First-principles data

Q: What does r2SCAN give for the lead thulium copper selenide PbTmCuSe3 [Pnma, orthorhombic] (remark: 4f levels left out)?
A: The calculated electronic band gap is 1.42 eV.

Task: estimate the r²SCAN+U result for the lanthanum copper oxide LaCu3O4 [Pm-3n, cubic].
Answer: EFG asymmetry (O) 0.00, absolute value of the nuclear quadrupole coupling constant of oxygen 5.02 MHz and O NQR frequency ν_NQR (highest line) 1.51 MHz

Task: estimate the r²SCAN+U result for NaMo2O2(PO4)(P2O7) [P21/c, monoclinic].
Answer: C44 41.6 GPa, C55 31.4 GPa, C66 24.2 GPa, C15 14.9 GPa, C25 4.0 GPa and C35 6.8 GPa

Task: estimate the r²SCAN+rVV10 result for the lithium platinum bromide LiPtBr4 [P21/c, monoclinic].
Answer: magnetic moment 0.00 μB/atom

Q: What does r²SCAN+rVV10 shifted to the HSE06 gap give for NpS2I2 [C2/m, monoclinic]?
A: The refractive index at 38° from [001] at a wavelength of 589 nm is 2.52, the real part of the refractive index at 589 nm with the electric field 17° off the a axis is 2.69 and the n (λ = 589 nm, E at 13° to b) is 2.96.

Q: What does r2SCAN give for Ca2Pt2Sn intermetallic [Immm, orthorhombic]?
A: The C11 is 172 GPa, the C12 is 89.4 GPa, the C13 is 54.1 GPa, the C22 is 185 GPa, the C23 is 35.5 GPa and the C33 is 111 GPa.

Q: What does r2SCAN give for C8H16Br4S4Sn [Cmcm, orthorhombic]?
A: The band gap Eg neglecting spin-orbit coupling (r2SCAN) is 1.65 eV.

Q: What does r2SCAN give for Sr2ZnIn2 intermetallic [C2/m, monoclinic]?
A: The reflection dip wavelength λ_dip is 480 nm and the reflectance at the dip is 50 %.

Q: What does r2SCAN give for HfZr2NiRh2Al3 [Amm2]?
A: The mean imaginary dielectric constant ε₂ due to interband transitions at wavelengths of 800 to 2500 nm is 30.

Q: What does r²SCAN+rVV10 give for LiGaP2Se6 [P-31c]?
A: The mean net atomic charge of Li from Bader analysis is 0.89 e, the mean net atomic charge of Ga from Bader analysis is 1.10 e, the mean net atomic charge of P from Bader analysis is 0.40 e and the mean net atomic charge of Se from Bader analysis is -0.47 e.

Q: What does r2SCAN give for La6CuGa5 intermetallic [Cmmm, orthorhombic]?
A: The interband part of Im ε(ω) at a photon energy of 3 eV is 10 and the interband part of Im ε(ω) at a photon energy of 5 eV is 7.1.

Q: What does r²SCAN shifted to the HSE06 gap give for Sr3In2Ge3O12 [Ia-3d]?
A: The photon energy hν at the 10 per micron onset of direct absorption is 5.39 eV, the direct absorption coefficient at 589 nm is 0.00 per μm and the ideal solar cell efficiency η (thickness L = 0.5 μm, direct absorption) is 0.0 %.